U₂AgK₂Se₆ (C2/m) by HSE -> calculated band gap 0.5 eV